Simulation summary

Mo2CoS4 (space group C2/m, no. 12) (+0.5% biaxial strain in the (001) plane) was studied in GFN1-xTB (tight binding), where its calculated electronic band gap equals 0.00 eV. Within r²SCAN, CoTi (space group Pm-3m, no. 221) (at 6 GPa) is found to have a cell volume per atom of 12.5 Å3/atom. A nanosheet of SnSSe (+1.5% uniaxial strain in its plane, at right angles to a shortest lattice vector) was studied in HSE06@PBE, where its calculated Eg^dir equals 2.088 eV. Within GGA-PBE, Sc2Ta2Al3 (space group P6/mmm, no. 191) (+1% biaxial strain in the (0001) plane, other dimensions held) is found to have a DOS near EF (about ±0.2 eV) of 0.581 states/eV per atom. Pb2ZrTiO6 (space group P4mm, no. 99) (-0.75% uniaxial strain along [100]) was studied in GGA-PBEsol (remark: doubtful), where its hole conductivity effective mass (directional harmonic mean) equals 0.494 m_e. A nanosheet of BAs was studied in r²SCAN+D3(BJ), where its electron affinity (EA) equals 4.10 eV. NaLi2F3 (space group Immm, no. 71) (at 1.5 GPa) was studied in GGA-PBEsol, where its lowest zone-center optical phonon frequency (negative if imaginary) equals -49.45 cm⁻¹ and its relative permittivity εr (electronic contribution, averaged over directions) equals 2.014. Within LDA, MnSi (space group Pm-3m, no. 221) is found to have a DOS near EF (about ±0.2 eV) of 0.897 states/eV per atom and a mean magnitude of the group velocity on the Fermi surface of 4.289 10⁵ m/s.